According to LAK, Ru3Ni2Al5 in P2/m (+1.5% biaxial strain in the (001) plane, other dimensions held) has a calculated band gap of 0.00 eV.